{"formula": "CsRbHgTe", "sg": "F-43m", "xc": "r²SCAN", "calculated Eg (direct) [eV]": 2.420}
{"formula": "IrSbAs", "sg": "P21/c", "xc": "optB88-vdW", "calculated Eg (direct) [eV]": 0.808}
{"formula": "Ge4C", "sg": "R3m", "case": "biaxial ε∥ = +3%, (0001) plane", "xc": "r²SCAN", "average volume per atom [Å3/atom]": 19}
{"formula": "Al2CaC2", "sg": "P-3m1", "xc": "TASK", "hole conductivity effective mass (directional harmonic mean) [m0]": 0.478}
{"formula": "VNa2KO4", "sg": "I-42m", "xc": "vdW-DF3-opt2", "calculated band gap [eV]": 3.8}
{"formula": "AuCsF6", "sg": "R-3m", "case": "biaxial ε∥ = +0.5%, (0001) plane", "xc": "PBE0-1/3+SOC", "calculated band gap [eV]": 6.5}
{"formula": "Al3GaAs2Sb2", "sg": "P-4m2", "xc": "GGA-PBEsol", "calculated Eg (direct) [eV]": 0.744}
{"formula": "CdPb4STe4", "sg": "R3m", "xc": "r²SCAN", "hole conductivity effective mass (directional harmonic mean) [m0]": 0.247}